DFT-PBEsol predicts that ordered Hf0.125Zr0.875 (space group Immm, orthorhombic) has a density of states within about 0.2 eV of the Fermi level of 1.068 states/eV per atom.

DFT-PBEsol predicts that Mg2LaSmCu4 (space group P-6m2) (+0.5% uniaxial strain along [0001]) (remark: doubtful) has a density of states within about 0.2 eV of the Fermi level of 1.698 states/eV per atom.

vdW-DF-cx predicts that Pb1 Ta8 (space group I4/mmm, tetragonal) has a density of states within about 0.2 eV of the Fermi level of 1.027 states/eV per atom.

DFT-r2SCAN predicts that F4 Gd3 S2 (space group I4/mmm, tetragonal) (uniaxial strain ε = -3% along [001]) (remark: doubtful: the average over energy may be far from the value at the Fermi level itself, and can even change the other way) has a density of states within about 0.2 eV of the Fermi level of 1.229 states/eV per atom.

HLE17 gives Co3 Ge3 Pd1 Si1 (space group Cm, monoclinic) (-2.4% biaxial strain parallel to (100)) a density of states within about 0.2 eV of the Fermi level of 0.510 states/eV per atom.

DFT-r2SCAN predicts that Ag1 Cu1 Ir8 (space group P4/m, tetragonal) has a density of states within about 0.2 eV of the Fermi level of 0.855 states/eV per atom.

BEEF-vdW predicts that Hf4 Mn1 (space group Ibam, orthorhombic) (+0.5% biaxial strain parallel to (001)) has a density of states within about 0.2 eV of the Fermi level of 1.139 states/eV per atom, a spin polarisation near the Fermi level of -8.05 % and a largest spin moment on one atom of 0.928 μB.

HSE12 predicts that Al1 Cu1 Y2 (space group P4/mmm, tetragonal) has a density of states within about 0.2 eV of the Fermi level of 0.419 states/eV per atom and a mean Fermi velocity of 5.844 10⁵ m/s.

DFT-r2SCAN gives Mo4 Ta1 W4 (space group I4/mmm, tetragonal) a density of states within about 0.2 eV of the Fermi level of 0.443 states/eV per atom, a shear modulus (Hill average) of 138.4 GPa, a Young's modulus (Hill average) of 357.7 GPa, an elastic constant C11 of 509.0 GPa, an elastic constant C12 of 175.5 GPa and an elastic constant C13 of 174.9 GPa.

HSE12 gives Mo3 Ti4 (space group Cm, monoclinic) (-2% biaxial strain parallel to (010)) a density of states within about 0.2 eV of the Fermi level of 0.679 states/eV per atom.

PBEsol+SOC predicts that Fe3 Ge2 (space group R-3m, rhombohedral) (parallel (FM) spin order) has a density of states within about 0.2 eV of the Fermi level of 0.678 states/eV per atom, a largest spin moment on one atom of 1.676 μB and a largest orbital moment on one atom, in size of 0.049 μB.

mBEEF gives Ga4 Pd3 Ru1 Sr2 (space group P-4m2, tetragonal) a density of states within about 0.2 eV of the Fermi level of 0.411 states/eV per atom.

r²SCAN+D3(BJ) predicts that Cu8 V1 (space group I4/mmm, tetragonal) (lattice parameters set to VRh8 values) has a density of states within about 0.2 eV of the Fermi level of 0.510 states/eV per atom, a spin polarisation near the Fermi level of 19.02 % and a largest spin moment on one atom of 2.378 μB.

rev-vdW-DF2 gives Ni2 S1 Se2 (space group R-3m, rhombohedral) (pressure: 3 GPa) a density of states within about 0.2 eV of the Fermi level of 0.606 states/eV per atom.

DFT-PBEsol predicts that Cu1 La1 Pd1 Zn1 (space group R3m, rhombohedral) ((0001) plane strained biaxially by -1.5%, remaining dimensions unchanged) has a density of states within about 0.2 eV of the Fermi level of 0.592 states/eV per atom, a mean Fermi velocity of 4.926 10⁵ m/s, an energy relative to the unstrained cell of 5.789 meV/atom and a mean in-plane stress, positive in tension of -3.306 GPa.

TPSS gives Br1 Ni1 Te1 (space group C2/m, monoclinic) a density of states within about 0.2 eV of the Fermi level of 0.783 states/eV per atom.

HSE12 predicts that δ-Pd2Al3 (sheared by +3.38% between the [0001] and [11-20] axes) has a density of states within about 0.2 eV of the Fermi level of 0.183 states/eV per atom.

DFT (LDA) predicts that ordered YPt2In0.5Ga0.5 (space group P-3m1, trigonal) has a density of states within about 0.2 eV of the Fermi level of 0.511 states/eV per atom.

LAK gives ScCoCuSn (space group F-43m) a density of states within about 0.2 eV of the Fermi level of 0.828 states/eV per atom and a mean Fermi velocity of 3.013 10⁵ m/s.

OFR2 predicts that Bi1 Co1 Sb1 Y6 (space group P-6, hexagonal) (+2% biaxial strain parallel to (10-10)) (remark: doubtful: the average over energy may be far from the value at the Fermi level itself, and can even change the other way) has a density of states within about 0.2 eV of the Fermi level of 1.283 states/eV per atom.

DFT-PBEsol gives cubic tantalum(IV) carbide (uniaxial strain ε = -0.8% along [110]) a density of states within about 0.2 eV of the Fermi level of 0.303 states/eV per atom, a mean Fermi velocity of 9.800 10⁵ m/s, an energy relative to the unstrained cell of 1.200 meV/atom and a uniaxial stress, positive in tension of -4.387 GPa.

DFT-PBEsol predicts that Sr3C (space group Cmme) (at 1 GPa) has a density of states within about 0.2 eV of the Fermi level of 1.077 states/eV per atom.

r²SCAN+rVV10 predicts that TiSnPtSe6 (space group P3m1) (+1% uniaxial strain along [1-100]) has a density of states within about 0.2 eV of the Fermi level of 0.153 states/eV per atom.

optB88-vdW gives SrAg2Si2 (space group I4/mmm) (+2% biaxial strain in the (001) plane, other dimensions held) a density of states within about 0.2 eV of the Fermi level of 0.316 states/eV per atom, an energy relative to the unstrained cell of 7.472 meV/atom and a mean in-plane stress, positive in tension of 2.738 GPa.

WC predicts that Co1 Ni1 Pt1 Ru3 (space group P4mm, tetragonal) (lattice parameters set to Fe3CoPtNi values) has a density of states within about 0.2 eV of the Fermi level of 1.193 states/eV per atom, a spin polarisation near the Fermi level of -6.83 % and a largest spin moment on one atom of 0.964 μB.

r²SCAN+SOC gives Ba2 Cu1 S6 U1 (space group Fm-3m, cubic) a density of states within about 0.2 eV of the Fermi level of 0.750 states/eV per atom.

rev-vdW-DF2 predicts that Sc3Pd2Sn4 (space group P-6) has a density of states within about 0.2 eV of the Fermi level of 0.765 states/eV per atom.

LDA (VWN) predicts that PdAu4Ag (space group F-43m) has a density of states within about 0.2 eV of the Fermi level of 0.340 states/eV per atom.

DFT (LDA) gives 1T-niobium(IV) selenide a density of states within about 0.2 eV of the Fermi level of 0.537 states/eV per atom and a mean Fermi velocity of 5.228 10⁵ m/s.

PBEsol+U predicts that thulium oxysulfide (space group P-3m1, trigonal) (remark: doubtful: the run may have ended in a false, metastable or unconverged electronic or spin state) has a density of states within about 0.2 eV of the Fermi level of 1.851 states/eV per atom, a spin polarisation near the Fermi level of -92.83 % and a largest spin moment on one atom of 1.823 μB.

DFT (LDA) gives Ag2 Al3 Cu1 (space group P4/mmm, tetragonal) a density of states within about 0.2 eV of the Fermi level of 0.362 states/eV per atom.

DFT-PBEsol predicts that Co3AgNi4 (space group P4/mmm) (on the lattice of Co3CuNi4) has a density of states within about 0.2 eV of the Fermi level of 1.026 states/eV per atom, a spin polarisation near the Fermi level of -70.52 % and a largest spin moment on one atom of 1.629 μB.